Relaxed structures from a DFT study of MoI4 adsorbed on Mo(110) precovered with 14.3 Al per nm²

They can include metastable forms and reference structures, such as a clean host or a free molecule. Learned potentials proposed many of the starting structures, and made any amorphous part.

A slab (Al16I4Mo65), relaxed in rev-vdW-DF2 with the first 32 atoms held:
85
Lattice="10.9074 0 0 -3.6358 10.2836 0 0 0 25" pbc="T T F"
Mo 0 0 6
Mo 2.727 0 6
Mo 5.454 0 6
Mo 8.181 0 6
Mo -0.909 2.571 6
Mo 1.818 2.571 6
Mo 4.545 2.571 6
Mo 7.272 2.571 6
Mo -1.818 5.142 6
Mo 0.909 5.142 6
Mo 3.636 5.142 6
Mo 6.363 5.142 6
Mo -2.727 7.713 6
Mo 0 7.713 6
Mo 2.727 7.713 6
Mo 5.454 7.713 6
Mo 0.909 1.285 8.226
Mo 3.636 1.285 8.226
Mo 6.363 1.285 8.226
Mo 9.089 1.285 8.226
Mo 0 3.856 8.226
Mo 2.727 3.856 8.226
Mo 5.454 3.856 8.226
Mo 8.181 3.856 8.226
Mo -0.909 6.427 8.226
Mo 1.818 6.427 8.226
Mo 4.545 6.427 8.226
Mo 7.272 6.427 8.226
Mo -1.818 8.998 8.226
Mo 0.909 8.998 8.226
Mo 3.636 8.998 8.226
Mo 6.363 8.998 8.226
Mo 2.722 0.005 10.442
Mo 10.891 0.011 10.437
Mo 7.272 2.571 10.436
Mo -0.001 7.714 10.44
Mo 8.175 7.716 10.442
Mo 8.164 0.006 10.456
Mo 1.818 2.577 10.462
Mo 4.54 2.567 10.473
Mo 9.987 2.584 10.456
Mo 0.913 5.132 10.462
Mo 3.628 5.148 10.461
Mo 6.364 5.147 10.473
Mo -1.818 5.153 10.459
Mo 2.738 7.712 10.462
Mo 5.448 7.711 10.462
Mo 1.807 10.28 10.459
Mo 0.868 1.272 12.646
Mo 9.058 1.308 12.608
Mo 5.469 3.845 12.595
Mo 1.81 6.432 12.608
Mo -1.834 9.01 12.602
Mo 6.361 9.042 12.646
Mo 3.604 1.254 12.707
Mo 6.355 1.268 12.709
Mo 2.752 3.839 12.748
Mo 0.021 3.856 12.687
Mo 8.195 3.87 12.709
Mo 4.57 6.409 12.748
Mo -0.891 6.452 12.655
Mo 7.291 6.468 12.706
Mo 0.891 8.973 12.655
Mo 3.643 8.979 12.688
Al -0.701 2.258 14.826
Al 4.814 2.309 14.773
Al 1.333 4.954 14.845
Al 6.699 4.976 14.773
Al 3.044 7.375 14.845
Al 4.909 10.193 14.826
Al 2.041 2.235 14.873
Al 7.427 2.462 14.873
Al 4.062 4.84 14.943
Al -1.392 4.941 14.859
Al 0.393 7.435 14.937
Al -2.296 7.559 14.872
Al 5.845 7.616 14.873
Al -0.62 9.928 14.873
Al 2.149 9.95 14.859
Al -3.288 10.038 14.919
Mo 5.703 3.681 16.812
I 6.063 0.933 17.491
I 3.012 3.111 17.532
I 8.41 4.263 17.493
I 5.336 6.408 17.532

A slab (Al16I4Mo65), relaxed in rev-vdW-DF2 with the first 32 atoms held:
85
Lattice="10.9074 0 0 -3.6358 10.2836 0 0 0 25" pbc="T T F"
Mo 0 0 6
Mo 2.727 0 6
Mo 5.454 0 6
Mo 8.181 0 6
Mo -0.909 2.571 6
Mo 1.818 2.571 6
Mo 4.545 2.571 6
Mo 7.272 2.571 6
Mo -1.818 5.142 6
Mo 0.909 5.142 6
Mo 3.636 5.142 6
Mo 6.363 5.142 6
Mo -2.727 7.713 6
Mo 0 7.713 6
Mo 2.727 7.713 6
Mo 5.454 7.713 6
Mo 0.909 1.285 8.226
Mo 3.636 1.285 8.226
Mo 6.363 1.285 8.226
Mo 9.089 1.285 8.226
Mo 0 3.856 8.226
Mo 2.727 3.856 8.226
Mo 5.454 3.856 8.226
Mo 8.181 3.856 8.226
Mo -0.909 6.427 8.226
Mo 1.818 6.427 8.226
Mo 4.545 6.427 8.226
Mo 7.272 6.427 8.226
Mo -1.818 8.998 8.226
Mo 0.909 8.998 8.226
Mo 3.636 8.998 8.226
Mo 6.363 8.998 8.226
Mo 2.726 0 10.435
Mo 3.63 5.145 10.442
Mo 6.361 5.143 10.44
Mo 2.711 7.724 10.436
Mo 5.449 7.717 10.442
Mo 5.443 0.013 10.456
Mo 8.181 0.006 10.462
Mo 1.82 2.576 10.473
Mo 4.545 2.582 10.459
Mo 7.276 2.561 10.462
Mo 9.99 2.577 10.461
Mo -1.807 5.141 10.462
Mo 0.904 5.139 10.462
Mo -0.016 7.719 10.456
Mo 8.17 7.709 10.458
Mo 7.267 10.28 10.473
Mo 0.924 1.274 12.595
Mo 8.174 3.861 12.609
Mo 4.528 6.439 12.603
Mo 1.816 6.471 12.645
Mo 0.877 9.021 12.608
Mo 3.594 8.986 12.646
Mo 3.65 1.299 12.709
Mo 6.383 1.286 12.686
Mo 9.114 1.268 12.748
Mo 0.025 3.839 12.748
Mo 2.747 3.897 12.707
Mo 5.472 3.881 12.656
Mo -0.902 6.408 12.686
Mo 7.254 6.402 12.656
Mo -1.826 8.98 12.709
Mo 6.331 8.966 12.707
Al 2.15 2.406 14.773
Al 7.69 2.384 14.846
Al -1.5 4.809 14.845
Al 0.363 7.622 14.825
Al -3.369 10.024 14.772
Al 2.024 9.972 14.826
Al -0.488 2.272 14.943
Al 4.967 2.37 14.859
Al 6.756 4.864 14.938
Al 1.301 5.045 14.873
Al 4.067 4.989 14.872
Al -2.396 7.381 14.859
Al 5.742 7.358 14.872
Al 3.073 7.468 14.918
Al 4.767 9.948 14.873
Al -0.755 10.176 14.873
Mo 1.152 1.114 16.813
I 9.369 0.547 17.534
I 3.862 1.695 17.49
I 0.786 3.841 17.532
I -2.127 8.652 17.492

A slab (Al16I4Mo65, net moment 0.5 μB), relaxed in rev-vdW-DF2 with the first 32 atoms held:
85
Lattice="10.9074 0 0 -3.6358 10.2836 0 0 0 25" pbc="T T F"
Mo 0 0 6
Mo 2.727 0 6
Mo 5.454 0 6
Mo 8.181 0 6
Mo -0.909 2.571 6
Mo 1.818 2.571 6
Mo 4.545 2.571 6
Mo 7.272 2.571 6
Mo -1.818 5.142 6
Mo 0.909 5.142 6
Mo 3.636 5.142 6
Mo 6.363 5.142 6
Mo -2.727 7.713 6
Mo 0 7.713 6
Mo 2.727 7.713 6
Mo 5.454 7.713 6
Mo 0.909 1.285 8.226
Mo 3.636 1.285 8.226
Mo 6.363 1.285 8.226
Mo 9.089 1.285 8.226
Mo 0 3.856 8.226
Mo 2.727 3.856 8.226
Mo 5.454 3.856 8.226
Mo 8.181 3.856 8.226
Mo -0.909 6.427 8.226
Mo 1.818 6.427 8.226
Mo 4.545 6.427 8.226
Mo 7.272 6.427 8.226
Mo -1.818 8.998 8.226
Mo 0.909 8.998 8.226
Mo 3.636 8.998 8.226
Mo 6.363 8.998 8.226
Mo 9.993 2.568 10.446
Mo 0.91 5.148 10.446
Mo 6.351 5.158 10.443
Mo 9.069 5.156 10.424
Mo 8.162 7.718 10.443
Mo -0.002 0.011 10.453
Mo 2.738 0.002 10.467
Mo 5.451 0.002 10.476
Mo 8.184 0.008 10.463
Mo 1.822 2.568 10.455
Mo 4.547 2.56 10.467
Mo 7.27 2.562 10.459
Mo 3.625 5.14 10.453
Mo 0.008 7.717 10.459
Mo 2.72 7.707 10.463
Mo 5.448 7.716 10.451
Mo -0.037 3.883 12.595
Mo 5.433 3.851 12.604
Mo 8.158 3.867 12.613
Mo -0.926 6.446 12.613
Mo -1.82 9.019 12.604
Mo 3.629 9.002 12.622
Mo 0.94 1.307 12.674
Mo 3.674 1.258 12.725
Mo 6.399 1.288 12.731
Mo 9.124 1.307 12.723
Mo 2.717 3.821 12.673
Mo 1.81 6.388 12.723
Mo 4.522 6.41 12.693
Mo 7.258 6.437 12.697
Mo 0.918 8.963 12.731
Mo 6.371 9.026 12.692
Al -1.519 4.93 14.794
Al 3.908 4.878 14.824
Al 6.651 4.85 14.808
Al -2.355 7.538 14.808
Al 5.728 7.521 14.815
Al 3.083 7.582 14.829
Al 4.785 9.992 14.827
Al -3.299 10.114 14.824
Al 7.797 2.42 14.913
Al -0.4 2.462 14.869
Al 5.059 2.487 14.91
Al 1.181 4.7 14.869
Al 0.318 7.27 14.913
Al -0.659 9.828 14.91
Al 2.042 10.124 14.862
Al 2.326 2.214 14.993
Mo 4.493 8.396 16.955
I 9.975 0.169 17.459
I 3.17 5.97 17.458
I 6.743 6.806 17.482
I 2.255 9.976 17.586

A slab (Al16I4Mo65, net moment 0.3 μB), relaxed in rev-vdW-DF2 with the first 32 atoms held:
85
Lattice="10.9074 0 0 -3.6358 10.2836 0 0 0 25" pbc="T T F"
Mo 0 0 6
Mo 2.727 0 6
Mo 5.454 0 6
Mo 8.181 0 6
Mo -0.909 2.571 6
Mo 1.818 2.571 6
Mo 4.545 2.571 6
Mo 7.272 2.571 6
Mo -1.818 5.142 6
Mo 0.909 5.142 6
Mo 3.636 5.142 6
Mo 6.363 5.142 6
Mo -2.727 7.713 6
Mo 0 7.713 6
Mo 2.727 7.713 6
Mo 5.454 7.713 6
Mo 0.909 1.285 8.226
Mo 3.636 1.285 8.226
Mo 6.363 1.285 8.226
Mo 9.089 1.285 8.226
Mo 0 3.856 8.226
Mo 2.727 3.856 8.226
Mo 5.454 3.856 8.226
Mo 8.181 3.856 8.226
Mo -0.909 6.427 8.226
Mo 1.818 6.427 8.226
Mo 4.545 6.427 8.226
Mo 7.272 6.427 8.226
Mo -1.818 8.998 8.226
Mo 0.909 8.998 8.226
Mo 3.636 8.998 8.226
Mo 6.363 8.998 8.226
Mo 4.541 2.575 10.444
Mo 7.282 2.564 10.448
Mo 6.359 5.144 10.445
Mo 0.899 5.152 10.447
Mo 3.624 5.15 10.444
Mo 2.714 7.719 10.446
Mo 2.726 0.015 10.458
Mo 5.439 0.008 10.45
Mo 8.193 0 10.462
Mo 10.895 0.009 10.477
Mo -0.905 2.56 10.461
Mo 1.817 2.569 10.46
Mo 9.077 5.153 10.453
Mo -0.002 7.714 10.463
Mo 5.458 7.714 10.46
Mo 8.166 7.708 10.459
Mo 6.376 1.286 12.631
Mo 8.185 3.841 12.636
Mo -0.015 3.886 12.605
Mo 2.724 3.878 12.641
Mo 5.441 3.864 12.608
Mo 4.525 6.424 12.639
Mo -1.826 9.007 12.592
Mo 3.605 9.004 12.604
Mo 0.94 1.297 12.74
Mo 3.658 1.295 12.73
Mo 9.125 1.258 12.745
Mo 1.817 6.428 12.682
Mo 7.271 6.401 12.735
Mo -0.911 6.455 12.696
Mo 0.885 8.993 12.695
Mo 6.366 8.963 12.745
Al 1.217 4.843 14.842
Al -1.523 4.941 14.831
Al 3.116 7.521 14.841
Al -2.371 7.603 14.832
Al -0.674 9.99 14.833
Al 2.119 10.071 14.829
Al 7.711 2.245 14.879
Al 2.285 2.397 14.915
Al 5.036 2.398 14.852
Al -0.455 2.488 14.858
Al 6.685 4.721 14.858
Al 3.963 4.912 14.873
Al 5.775 7.312 14.925
Al 0.382 7.447 14.9
Al 4.785 9.867 14.865
Al -3.328 10.077 14.852
Mo -2.089 9.199 16.955
I 10.203 0.497 17.482
I 2.928 1.262 17.553
I 7.092 7.099 17.564
I 0.148 7.619 17.606
